Calculated properties

r²SCAN ΔSCF on r²SCAN+rVV10 geometries gives a surface Al atom (bonded to 4 O; 2.4 Å below the adsorbate-free surface's top heavy atom) beside reacted HfCl4 (split into Cl3Hf (on Al and O) and Cl (on Al)) on pristine am-Al2O3 surface (adsorbed at an areal density of 0.90/nm²) (remark: its lab check passed, but had no case like this; one small patch, and a learned potential made the glass; other products may be lower) an Al 2p3/2 BE shift from the substrate signal of 0.42 eV, a ΔBE_initial(Al 2p3/2) vs. substrate peak of 0.38 eV and a ΔBE_final(Al 2p3/2) vs. substrate peak of 0.04 eV.